Computed values

compound, system, functional, remark, initial-state chemical shift of the O 1s binding energy from its mean in the defect-free film [eV], defect-induced initial-state shift in the O 1s binding energy of the same atom [eV]
reduced-density amorphous InGaZnO₄ (ρ = 5.53 g cm⁻³), "O atom (bonded to 3 In and 1 Zn; 3.21 Å from the defect) at an O vacancy holding one H (charge -1; as H on metal; the missing O was bonded to 3 In and 1 Ga; nearest metals Zn at 1.4 Å, In at 1.8 Å, In at 2.3 Å, Ga at 3.0 Å and Ga at 3.5 Å)", DFT-r2SCAN, "not checked against measurements; a learned potential made the glass; metals trap two of the electrons, and in HSE06 such forms are almost never as stable as charge +1; includes a lasting rearrangement of the glass; without the cell's charged background, about 0.2 eV higher per unit of positive charge; with the core hole its sign may differ", -0.35, -0.01